Calculated properties

Calculations on Be incorporated on the Al sublattice paired with Hf incorporated on the Al sublattice in AlN (charge -1, spin 1/2, about C1 symmetry, nucleus: Al with 4 N at 1.87 to 1.90 Å, 3.35 Å from the atom with the most spin) with PBEsol on HSE06 geometries (remark: the isotropic part lacks core polarization) yield an isotropic ²⁷Al hyperfine coupling a of 49.4 MHz and an axial ²⁷Al hyperfine coupling b (A∥ = a + 2b) of 1.71 MHz.
With PBEsol on HSE06 geometries, we obtain for Mg incorporated on the Al sublattice paired with Si incorporated on the Al sublattice in θ-Al2O3 (charge -1, spin 1/2, on the Al site with 4 O at a mean 1.77 Å and the Al site with 6 O at a mean 1.93 Å, about C1 symmetry, nucleus: Al with 6 O at 1.86 to 2.00 Å, 3.27 Å from the atom with the most spin) (remark: this charge is never the stable one; the isotropic part lacks core polarization) an isotropic ²⁷Al hyperfine coupling a of 62.8 MHz and an axial ²⁷Al hyperfine coupling b (A∥ = a + 2b) of 2.03 MHz.